Formula & Symmetry & Case & Functional & Remark & Result \\
\hline
aluminium antimonide & R$\bar{3}$m & at 4 GPa & rSCAN & - & density of states within about 0.2 eV of the Fermi energy 0.479 states/eV per atom; Fermi-surface average of v$_F$ 14.66 10⁵ m/s \\
Ag$_2$Hg & P6/mmm & - & PW91 & doubtful & Fermi-surface average of v$_F$ 10.96 10⁵ m/s \\